Simulation summary

We ran r2SCAN+rVV10 on the etch step CCl4(g) → CCl3 (near the surface, with no covalent bond to it) + Cl (on 2 In), where the CCl3 is held as a cation (CCl4 breaking its C-Cl bond) on pristine (111) facet of bixbyite-phase In$_2$O$_3$ (lateral cell size: 1.78 nm²) (remark: charges from the smooth valence density) and found that its Bader charge on the reacting In in the TS is 1.89 e, its Bader charge on the reacting O in the TS is -1.24 e, its Bader charge on the reacting C in the TS is 0.42 e and its Bader charge on the reacting Cl in the TS is -0.58 e.